Simulation summary

Crystal, Case, Functional, Remark, ε(+2/+1) − E_VBM (monolayer WSe₂) [eV], ε(+1/0) − E_VBM (monolayer WSe₂) [eV]
O vacancy with added 2 H near the interface of amorphous HfO2 on monolayer WSe2, 2.0 Å into the amorphous HfO2 from interface 1, r²SCAN+rVV10, one site in one model; one charge is only metastable; the same calculation in HSE06 missed its lab check, 2.03, -0.31